Simulation summary

crystal  system  theory  remark  quadrupole coupling C_Q of ¹⁷O [MHz]
amorphous InGaZnO4 cooled from the melt at 3 K/ps  O atom (bonded to 2 In, 1 Ga and 1 Zn; 3.77 Å from the defect) at an O vacancy holding two H (charge 0; as two H on metals; the missing O was bonded to 1 In, 1 Ga and 2 Zn; nearest metals Ga at 1.9 Å, Zn at 2.2 Å, In at 2.4 Å, Zn at 2.5 Å and Ga at 3.5 Å)  HSE06 on r²SCAN geometries  such values missed their lab check; a learned potential made the glass  -2.81